Calculated properties

r²SCAN molecular dynamics run on initially bare W(110), then modified (added F: 3.5 per nm²), recoil ejection of F from the surface, kick along the outward normal to the F atom, which has 2 F-W bonds to the surface and is outermost, 0.85 nm² cell at 0 K, one trajectory after a recoil of 5.498 eV finished: increase in potential energy at t = 7.44 fs = 1.03 eV, increase in potential energy at t = 16.12 fs = 2.47 eV, increase in potential energy at t = 24.89 fs = 3.39 eV, increase in potential energy at t = 37.8 fs = 4.11 eV, increase in potential energy at t = 53.1 fs = 4.35 eV, increase in potential energy at t = 67.26 fs = 4.43 eV
r²SCAN molecular dynamics run on α-cristobalite SiO2(101) with 4.9 Si-CH3 per nm², recoil ejection of O from the surface, PKA: O with 2 O–Si bonds to the surface, depth from topmost atom: 2.45 Å, E_PKA = 11.92 eV, direction: outward normal, cell: 1.63 nm², temperature: 0 K, one trajectory finished: increase in potential energy at t = 78.77 fs = 9.91 eV, increase in potential energy at t = 102.56 fs = 9.33 eV, increase in potential energy at t = 127.67 fs = 9.60 eV, increase in potential energy at t = 151.67 fs = 10.14 eV
r²SCAN molecular dynamics run on Si(111), with one OH on each top Si atom, recoil ejection of H from the surface, 1.15 nm² slab at 0 K, H launched at 5.394 eV along the outward normal from 0.01 Å below the top atom, 1 bond to substrate O, single run finished: increase in potential energy at t = 1.76 fs = 1.61 eV, increase in potential energy at t = 4.14 fs = 3.73 eV, increase in potential energy at t = 9.08 fs = 4.53 eV, increase in potential energy at t = 16.5 fs = 4.23 eV
r²SCAN molecular dynamics run on initially clean Cu(111) with 9.1 Br atoms added per nm², recoil ejection of Br from the surface, outermost Br atom with 1 Br-Cu bond to the surface, 2.922 eV recoil along the outward surface normal, 0.66 nm² cell, 0 K, single trajectory finished: increase in potential energy at t = 22.33 fs = 0.56 eV, increase in potential energy at t = 42.46 fs = 1.08 eV, increase in potential energy at t = 71.3 fs = 1.56 eV, increase in potential energy at t = 106.13 fs = 1.88 eV, increase in potential energy at t = 147.98 fs = 2.10 eV